DFT results

hybrid DFT (HSE06) run on monoclinic HfO2 (P21/c), Ba on Hf's site next to Nb on Hf's site, charge 0, spin 1/2, about C1 symmetry, nucleus: Hf with 7 O at 1.97 to 2.46 Å, 2.26 Å from the atom with the most spin (remark: this charge is never the stable one; the isotropic part lacks core polarization) finished: ¹⁷⁷Hf isotropic hyperfine parameter a_iso = -21.5 MHz, dipolar ¹⁷⁷Hf hyperfine coupling constant T (A∥ = a_iso + 2T) = -0.59 MHz